DFT results

r²SCAN+rVV10 shifted to the HSE06 gap predicts that C6H8O4 (P1, triclinic) has a direct absorption edge (α = 1 μm⁻¹) of 4.94 eV, a calculated optical absorption onset relative to E_g of 0.22 eV, a direct absorption edge (α = 10 μm⁻¹) of 5.41 eV, an optical absorption coefficient for vertical transitions at a wavelength of 589 nm of 0.00 per μm and an ideal solar cell efficiency for a 0.5 μm thick absorber with direct absorption only of 0.0 %.
r²SCAN+U gives MnNiTeO6 (P42nm, tetragonal) a basal-plane hole effective mass of 1.9 m0 and a hole effective mass along [001] of 4.4 m0.
r²SCAN gives Sn2AlLa2 (C2/m, monoclinic) a density of states at the Fermi energy including spin-orbit interaction of 0.28 per eV per atom.
r²SCAN predicts that CrTiB4 (P6/mmm, hexagonal) has a mean atoms-in-molecules (AIM) basin volume for Ti of 8.2 Å³, a mean atoms-in-molecules (AIM) basin volume for Cr of 8.3 Å³ and a mean atoms-in-molecules (AIM) basin volume for B of 8.1 Å³.
r²SCAN gives Zn2Au5 (C2/c, monoclinic) an elastic stiffness constant C11 of 163 GPa, an elastic stiffness constant C12 of 113 GPa, an elastic stiffness constant C13 of 118 GPa, an elastic stiffness constant C22 of 149 GPa, an elastic stiffness constant C23 of 110 GPa and an elastic stiffness constant C33 of 169 GPa.
r²SCAN predicts that IrLa3Si2 (Pnma, orthorhombic) has a shear modulus G of 27.5 GPa, an E of 71.8 GPa, a Poisson's ratio σ of 0.31, a ρ_calc of 7.04 g/cm^3, a bulk modulus (K) of 59.9 GPa and an A^U of 0.73.
r²SCAN+rVV10 gives Cs3Tl2Br5Cl2 (I4/mmm) an ε′(633 nm) of 3.1 and an imaginary part of the dielectric constant at a wavelength of 633 nm of 0.36.
r²SCAN gives ordered YPt2Ga1.5Al0.5 (P-4m2, tetragonal) an intensity reflection coefficient at 450 nm of 39 %, an intensity reflection coefficient at 550 nm of 57 %, an intensity reflection coefficient at 633 nm of 60 % and an intensity reflection coefficient at 650 nm of 60 %.